Calculated properties

crystal	symmetry	theory	ΔH_mix relative to Ga₂Al₃As₃Sb₂ (I4̄m2) and In₂Al₃As₃Sb₂ (I4̄m2) [meV atom⁻¹]	hole eff. mass (directional harmonic avg.) [m0]
monoclinic InGa₃Al₆As₆Sb₄	#5	DFT (PBEsol)	0.644	0.135
monoclinic In₃GaAl₆As₆Sb₄	#5	DFT (PBEsol)	0.231	0.125